{"compound": "F at the [1-10]-tilt Σ3 (111) symmetric grain boundary in bcc Mo", "system": "interstitial, 1.45 solute atoms per nm²", "method": "PBEsol + Landauer transport", "remark": "the same calculation in r2SCAN missed its lab check on pure metals' clean boundaries; may not be converged", "ΔRA relative to the clean boundary [fΩ m²]": 0.032, "resistance–area product (RA) [fΩ m²]": 0.803, "mean probability of electron backscattering at the interface [%]": 50.1, "Landauer conductance per unit area [×10¹⁵ S/m²]": 0.6242}
{"compound": "Ti impurity at the fcc Cu Σ9 (221)[1-10] symmetric tilt GB", "system": "substituting for Cu, 2.61 solute atoms per nm²", "method": "r2SCAN + Landauer transport", "remark": "this method missed its lab check on pure metals' clean boundaries; may not be converged", "ΔRA relative to the clean boundary [fΩ m²]": 0.331, "resistance–area product (RA) [fΩ m²]": 0.581, "mean probability of electron backscattering at the interface [%]": 39.9, "Landauer conductance per unit area [×10¹⁵ S/m²]": 0.6861}
{"compound": "Σ3 (111)[1-10] symmetric tilt grain boundary of CsCl-structured NiAl with substitutional Al on Ni sites", "system": "3.52 solute atoms per nm²", "method": "LAK + Landauer transport", "remark": "the same calculation in r2SCAN missed its lab check on pure metals' clean boundaries; may not be converged", "ΔRA relative to the clean boundary [fΩ m²]": 0.218, "resistance–area product (RA) [fΩ m²]": 0.936, "mean probability of electron backscattering at the interface [%]": 50.3, "Landauer conductance per unit area [×10¹⁵ S/m²]": 0.5371}
{"compound": "P impurity at the hcp Ru (11-24)[1-100] symmetric tilt GB", "system": "interstitial, 1.55 solute atoms per nm²", "method": "LAK + Landauer transport", "remark": "the same calculation in r2SCAN missed its lab check on pure metals' clean boundaries; may not be converged", "ΔRA relative to the clean boundary [fΩ m²]": -0.069, "resistance–area product (RA) [fΩ m²]": 0.680, "mean probability of electron backscattering at the interface [%]": 54.6, "Landauer conductance per unit area [×10¹⁵ S/m²]": 0.8029}